Hg5Sm3 (Cmcm) by DFT (PBEsol) → PBEsol E_g of the non-f bands at the Hubbard-I valence 0.0 eV
CaEu2H6 (P-62m) by DFT (PBEsol) → PBEsol E_g of the non-f bands at the Hubbard-I valence 2.7 eV
EuIrNi (Imma) by DFT (PBEsol) → PBEsol E_g of the non-f bands at the Hubbard-I valence 0.0 eV
Yb2CH2 (P-3m1) by DFT (PBEsol) → PBEsol E_g of the non-f bands at the Hubbard-I valence 0.0 eV
Cu4La13Mg4Sm3 (R3m) by DFT (PBEsol) → PBEsol E_g of the non-f bands at the Hubbard-I valence 0.0 eV
Eu2O2(SO4) (C2/c) by DFT (PBEsol) → PBEsol E_g of the non-f bands at the Hubbard-I valence 5.3 eV
EuH2IO2 (P2_1/m) by DFT (PBEsol) → PBEsol E_g of the non-f bands at the Hubbard-I valence 2.0 eV
LaSbSm (P4/nmm) by DFT (PBEsol) → PBEsol E_g of the non-f bands at the Hubbard-I valence 0.0 eV